Computed values

A Li-for-Ca substitution in ordered Sr0.2Ca0.8O (C2/m) (crystallographic site 4i, (x, y, z) = (0.4, 0, 0.6)) was studied in r2SCAN with HSE06 band edges, where its (0/−) charge transition level above the VBM equals 0.88 eV and its (0/−) charge transition level below the CBM equals 4.28 eV.
Within r2SCAN+rVV10 with HSE06 band edges, a Si-for-Al substitution in ordered In0.875Al0.125P (F-43m) is found to have a (+/0) charge transition level above the VBM of 1.69 eV and a (+/0) charge transition level below the CBM of 0.01 eV.
A Sb-on-Si antisite in CdSiSb2 (I-42d) was studied in r2SCAN+rVV10 with HSE06 band edges (remark: further charges may be stable), where its (+/−) charge transition level above the VBM equals 0.75 eV and its (+/−) charge transition level below the CBM equals 0.19 eV.
Within DD-RSH-CAM, a Se self-interstitial in Mg3Te2Se (Cc) is found to have a (2+/+) charge transition level above the VBM of 0.49 eV, a (2+/+) charge transition level below the CBM of 3.43 eV, a (+/0) charge transition level above the VBM of 0.85 eV, a (+/0) charge transition level below the CBM of 3.07 eV, a (0/2−) charge transition level above the VBM of 2.72 eV and a (0/2−) charge transition level below the CBM of 1.20 eV.
Within DD-RSH-CAM, a Cd-on-Te antisite in ordered Mg0.125Cd0.875Te (F-43m) (Wyck. 16e, frac. coords [0.62, 0.62, 0.62]) is found to have a (2+/+) charge transition level above the VBM of 1.32 eV, a (2+/+) charge transition level below the CBM of 0.87 eV, a (+/0) charge transition level above the VBM of 1.44 eV, a (+/0) charge transition level below the CBM of 0.76 eV, a (0/−) charge transition level above the VBM of 1.98 eV and a (0/−) charge transition level below the CBM of 0.21 eV.
Within HSE06 hybrid DFT, Sc on Hf's site next to Ti on Hf's site in HfO2 (Pca21) is found to have a (0/−) charge transition level above the VBM of 0.72 eV, a (0/−) charge transition level below the CBM of 5.36 eV, a (−/2−) charge transition level above the VBM of 3.95 eV, a (−/2−) charge transition level below the CBM of 2.13 eV, a (2−/3−) charge transition level above the VBM of 5.43 eV and a (2−/3−) charge transition level below the CBM of 0.65 eV.
Within r2SCAN+rVV10 with HSE06 band edges, a S vacancy defect in ordered CdTe0.2S0.8 (I-4m2) (Wyckoff position 4f (0, 0.5, 0.64)) is found to have a (2+/0) charge transition level above the VBM of 0.51 eV and a (2+/0) charge transition level below the CBM of 0.87 eV.
Within HSE06 hybrid DFT, a F-for-O substitution in CuAuGa2O4 (copper gold gallium oxide) (P-6m2) (2h site at (1/3, 2/3, 0.32)) (remark: further charges may be stable) is found to have a (+/0) charge transition level above the VBM of 1.44 eV and a (+/0) charge transition level below the CBM of 0.05 eV.
A Ca-on-Ge antisite in Ca2Ge3O8 (C2/m) (4h position, fractional coordinates 0, 0.26, 0.5) was studied in HSE06 hybrid DFT (remark: further charges may be stable), where its (−/2−) charge transition level above the VBM equals 1.47 eV and its (−/2−) charge transition level below the CBM equals 3.59 eV.
An Y-for-Ba substitution in rock-salt barium selenide was studied in r2SCAN+rVV10 with HSE06 band edges, where its (+/0) charge transition level above the VBM equals 2.77 eV and its (+/0) charge transition level below the CBM equals 0.04 eV.
F on O's site next to a vacancy of O in Si2N2O (Cmc21) was studied in HSE06 hybrid DFT (remark: at or just beyond a band edge in HSE06), where its (2−/3−) charge transition level above the VBM equals 6.70 eV and its (2−/3−) charge transition level below the CBM equals -0.09 eV.
A Mo-for-vanadium substitution in scandium vanadate (ScVO4) (Cmcm) was studied in r2SCAN with HSE06 band edges (remark: further charges may be stable), where its (+/0) charge transition level above the VBM equals 3.84 eV and its (+/0) charge transition level below the CBM equals 0.79 eV.
Within r2SCAN with HSE06 band edges, Sr on Ag's site in AgGaS2 (Pna21) is found to have a (+/0) charge transition level above the VBM of 2.35 eV and a (+/0) charge transition level below the CBM of 0.03 eV.
A Co vacancy defect in Sr3Co(CN)3 (P63/m) was studied in HSE06 hybrid DFT (remark: further charges may be stable), where its (3+/+) charge transition level above the VBM equals 0.09 eV and its (3+/+) charge transition level below the CBM equals 1.60 eV.
Within r2SCAN meta-GGA, a N-for-O substitution complexed with an Al vacancy defect in θ-aluminium oxide (C2/m) (remark: N_O–v_Al(-3) may not be converged; N_O–v_Al(-4) may not be converged; N_O–v_Al can rearrange into a lower defect) is found to have a (3−/4−) charge transition level above the VBM of 3.19 eV.
Within r2SCAN with HSE06 band edges, a Si-for-Ga substitution in SrLaGa3O7 (strontium lanthanum gallium oxide) (Cmm2) (Wyckoff position 4d (0.14, 0, 0.48)) (remark: further charges may be stable) is found to have a (+/−) charge transition level above the VBM of 4.63 eV and a (+/−) charge transition level below the CBM of 0.41 eV.
An O-for-P substitution in Sr3P14 (strontium phosphide) (P21/c) (Wyck. 4e, frac. coords [0.25, 0.0, 0.68]) was studied in r2SCAN with HSE06 band edges, where its (2−/3−) charge transition level above the VBM equals 2.27 eV and its (2−/3−) charge transition level below the CBM equals 0.27 eV.
Within HSE06 hybrid DFT, an Al-for-Zn substitution in ZnRhF5 (zinc rhodium fluoride) (C2/c) (remark: further charges may be stable) is found to have a (+/0) charge transition level above the VBM of 2.43 eV and a (+/0) charge transition level below the CBM of 0.80 eV.
Within r2SCAN with HSE06 band edges, a F-for-O substitution in strontium metavanadate (SrV2O6) (C2/m) (crystallographic site 4i, (x, y, z) = (0.32, 0, 0.85)) (remark: The perfect crystal gains by a distortion that a defect or a carrier set off in another calculation, so it is probably unstable at 0 K, and these numbers are for the undistorted form) is found to have a (+/0) charge transition level above the VBM of 2.48 eV and a (+/0) charge transition level below the CBM of 1.52 eV.
A F-for-S substitution in ternary skutterudite Ge3Ir2S3 (Wyckoff position 18f (0.03, 0.19, 0.83)) was studied in r2SCAN with HSE06 band edges (remark: further charges may be stable), where its (+/−) charge transition level above the VBM equals 0.92 eV and its (+/−) charge transition level below the CBM equals 0.67 eV.
A Mg-for-Y substitution in Sr2YAlTe5 (strontium yttrium aluminum telluride) (Cmc21) was studied in r2SCAN+rVV10 with HSE06 band edges (remark: further charges may be stable), where its (0/−) charge transition level above the VBM equals 0.27 eV and its (0/−) charge transition level below the CBM equals 1.49 eV.
Within r2SCAN with HSE06 band edges, a P self-interstitial in Ca3Ga2P4 (calcium gallium phosphide) (C2/c) (remark: further charges may be stable) is found to have a (+/−) charge transition level above the VBM of 0.47 eV and a (+/−) charge transition level below the CBM of 1.22 eV.
A N-for-S substitution in Hf2TiS6 (hafnium titanium sulfide) (C2/m) (crystallographic site 4i, (x, y, z) = (0.03, 0, 0.29)) was studied in HSE06 hybrid DFT, where its (0/−) charge transition level above the VBM equals 0.00 eV and its (0/−) charge transition level below the CBM equals 1.31 eV.
Within r2SCAN meta-GGA, a N-for-O substitution complexed with a Zr-for-Ga substitution in monoclinic gallia (remark: N_O–Zr_Ga(+5) may not be converged; the host may rearrange around N_O–Zr_Ga(+5)) is found to have a (5+/2+) charge transition level above the VBM of -0.48 eV.